1. Be₃NF₃ in Pm3̄m: PET-MAD-S 1.6 (machine-learned potential) enthalpy of formation -2.33 eV per atom